orthorhombic AlBAsSb in #25, -1% equibiaxial strain in (001)
functional: PBEsol
theoretical E_gap: 0.00 eV

monoclinic HfTiRuPtSb2 in #9
functional: TASK
theoretical E_gap: 1.32 eV

rhombohedral AgCu in #166
functional: optPBE-vdW
theoretical E_gap: 0.00 eV

orthorhombic In3SbP2As2 in #38, lattice parameters set to In3GaP2As2 values
functional: HSE06
theoretical E_gap: 0.00 eV

MgCd2BeTe4 in Pm
functional: DD-RSH-CAM
theoretical E_gap: 2.58 eV

Lu2Cl3I3 in P-6, on the lattice of La2Cl3I3
functional: r2SCAN
theoretical E_gap: 3.36 eV

orthorhombic AlBP2 in #31
functional: GW (G0W0 from PBEsol)
theoretical E_gap: 1.22 eV

ottemannite ditin trisulfide, -1.5% biaxial strain parallel to (001), zero out-of-plane strain
functional: SCAN+rVV10
theoretical E_gap: 0.70 eV
experiment: unstrained Sn2S3 (Pnma): band gap 1.1 eV (single crystal, 300 K, indirect, XPS and IPES)

TeICl in P1
functional: evGW0@r²SCAN
theoretical E_gap: 1.70 eV

monoclinic VW2 in #12
functional: MS-B86bl
theoretical E_gap: 0.00 eV

Li2MgZnBi2 in P-4m2
functional: LC-ωPBE
theoretical E_gap: 4.30 eV

BaPdO3 in P63mc, +2.4% uniaxial strain along [11-20]
functional: QSGW
theoretical E_gap: 4.08 eV

SrGeF6 in Fm-3m, -2.4% biaxial strain in the (111) plane
functional: DD-r²SCANH+SOC
theoretical E_gap: 13.45 eV

monoclinic SnPtS2TeSe in #12, under uniaxial strain of +2.4% in the [010] direction
functional: N12-SX
theoretical E_gap: 1.05 eV

tetragonal CaMgInZn3 in #139
functional: LDA
theoretical E_gap: 0.00 eV

orthorhombic Co4AlIn2Ge in #47
functional: LDA
theoretical E_gap: 0.00 eV